HSE06 predicts that SnTa2Se4 (space group C2/m) has a density of states N(E) averaged over approximately E$_F$ ± 0.2 eV of 0.249 states/eV per atom.

PBEsol gives rhombohedral ZrNbO$_4$ (space group R-3m) a density of states N(E) averaged over approximately E$_F$ ± 0.2 eV of 0.991 states/eV per atom.